Simulation summary

| compound | symmetry | functional | N(E) within ~0.4 eV of E_F [states/eV per atom] |
|---|---|---|---|
| AlGa | R-3m | vdW-DF-cx | 0.405 |